Computed values

Crystal; Symmetry; System; Method; Remark; Result
interfacial O-vacancy–NH complex at the orthorhombic HfO2(100)/amorphous SiO2 interface; -; 0.7 Å into the orthorhombic HfO2 from interface 1; hybrid DFT (HSE06); "one site in one model; a lower state of another sort isn't counted; not checked against measurements"; binding energy (positive if bound) relative to a free NH radical (Fermi level at mid-gap of orthorhombic HfO2) 3.29 eV
atomic Al adsorbed on Al-terminated Al3Ti(110) precovered with 17.1 Al per nm²; -; 1.4 nm² cell; optB88-vdW//rev-vdW-DF2; "the same calculation in rev-vdW-DF2 missed its lab check on clean surfaces; the surface itself rearranges; the layer rearranges into a higher form than its reference, and a lower one may exist"; "formation energy with respect to Al(s) 0.07 eV; adsorption energy difference from the bare surface (positive if weaker) 0.08 eV"
InAlP2 (P-4m2) with Ge on 6.25% of the Al sites (6.8×10²⁰ cm⁻³); -; ordered alloy, periodic array of neutral dopants, at the undoped r2SCAN lattice, no spin-orbit coupling; TASK on r2SCAN geometries; not checked against measurements; "computed average position of the spin-majority impurity-derived gap band with respect to the valence band top 1.85 eV; computed E_min − E_VBM for the majority-spin impurity band in the gap 1.70 eV; computed energy above E_v of the top of the majority-spin impurity band in the band gap 1.94 eV; majority-spin in-gap impurity band (IB) filling factor 100 %; Ge character of the majority-spin in-gap impurity band 29 %; weight of the majority-spin in-gap impurity band on the neighbors of Ge 46 %"
magnesium oxide MgO; -; Pt on the Mg site, charge +1, spin 1/2, about D4h symmetry, nucleus: Mg with 6 O at 2.02 to 2.11 Å, 4.28 Å from the atom with the most spin, mean of 2 alike; r2SCAN on HSE06 geometries; -; "²⁵Mg NQCC -4.39 MHz; local spin population from Voronoi analysis 0.011 electrons"
hydroxylated α-Al2O3(0001) surface with 15.3 nm⁻² of bridging OH; -; reaction O-H* + Zr(OMe)4 → O-Zr(OMe)3* + MeOH (first ligand exchange), 1.37 nm² cell; r2SCAN+rVV10; -; "zero-point vibrational energy (ZPVE) correction to the barrier from the adsorbed state -0.10 eV; zero-point energy of the transition state relative to that of the isolated reactants -0.07 eV; change in zero-point energy upon adsorption, before any reaction 0.04 eV; ΔZPE (separated reactants → separated products) -0.03 eV"
Si–N bond cleavage by aqueous HF2⁻ in the silicon nitride cluster model Si(NH2)3-NH2; -; 1 further explicit water, etchant at 1 mol/L, associative path; PBE0-D3(BJ)/SMD//B3LYP-D4; "this method missed its lab check; the change with temperature is unreliable; with so few waters the barrier may be far off; ωB97M-V's Si-N barriers are far below those from measured etch rates"; log10(k_Eyring/s⁻¹) per bond at 80 °C with 1 mol/L etchant 2.4
cubic intermetallic RuAl; Pm-3m, cubic; Ti_Al-N_i pair, CsCl type structure, 108-site supercell; DFT (r2SCAN); not checked against measurements; binding energy of the lowest-energy configuration found (positive = attractive) 0.360 eV
cubic indium arsenide InAs; F-43m, cubic; in compression along [110], other stresses relaxed; DFT (r2SCAN); -; stiffness of the softest long-wavelength acoustic mode at 12% compressive strain 1.3 GPa